We ran r2SCAN+rVV10 on a surface O atom (bonded to Si, and to Ni of the adsorbate; level with the adsorbate-free surface's top heavy atom) beside the adsorbed product of the step O-Ni(C5H5)* + HCOOH → O-Ni(O2CH)* + CpH (earlier: NiCp2 binds at O-H and loses Cp as CpH) on (101) surface of α-cristobalite SiO2 with a single-silanol density of 4.9 nm⁻² (coverage 0.61 × 10¹⁴ cm⁻²) (remark: the product may have lower forms) and found that its O–Si bond length is 1.59 angstrom and its O–Ni(ads) bond length is 1.80 angstrom.